alpha-Al2O3, Se dopant on an O site, q = +4, off-site relaxation to a geometry resembling Se_i + neighboring vacancy / r²SCAN / selenium–aluminum separation (2nd closest Al atom neighbouring Se or its initial position): 2.84 Å / k_stretch(Se–Al) for the 2nd nearest Al neighbouring Se or its starting site: 2.3 eV/Å² / Se–Al distance for the 3rd nearest Al atom among the neighbors of Se and of its initial site: 2.93 Å / radial force constant for the 3rd shortest Se–Al contact (counting Al atoms neighbouring Se or its unrelaxed site): 1.3 eV/Å² / selenium–aluminum separation for the 4th closest Al in the combined coordination environment of Se and its unrelaxed site: 3.10 Å / radial force constant for the 4th shortest Se–Al contact (counting Al atoms neighbouring Se or its unrelaxed site): 0.4 eV/Å²